Calculated properties

crystal	case	functional	remark	activation barrier (from the adsorbed state) [eV]	transition-state energy (relative to the separated reactants) [eV]	reverse barrier [eV]
α-cristobalite SiO₂(101) at a single-silanol coverage of 4.9 groups/nm²	etch step (*O)3Si(CH3) + HF(g) → (*O)2SiF(CH3) + *OH (HF breaking the Si-O back bond), supercell cross-section 1.63 nm²	HSE06-D3(BJ)//r2SCAN+rVV10 with a CCSD(T) cluster correction	r2SCAN+rVV10 missed its lab check on barriers	1.73	1.16	0.55